Crystal	Symmetry	Case	Functional	Result
tetragonal La1 O4 Sr1 V1	I4mm	-	SevenNet-0 (machine-learned potential)	modulus of rigidity (Hill average) 58.61 GPa; aggregate Young's modulus Y (VRH) 153.5 GPa; relative energy vs. the Cmmm polymorph -7.25 meV per atom; Poisson's ratio (Hill) 0.309; aggregate compressional wave velocity VP 6.061 km s⁻¹; transverse wave speed cT in a polycrystalline solid 3.183 km s⁻¹
cubic Cd1 O1	Fm-3m	biaxially strained by +1.6% in the (001) plane	GGA-PBEsol	near-Fermi-level density of states (DOS, window half-width ≈ 0.2 eV) 0.183 states/eV per atom; ⟨vF⟩ 2.343 10⁵ m/s; E_strained − E_unstrained 3.809 meV per atom; average in-plane normal stress (+ tensile, − compressive) 2.956 GPa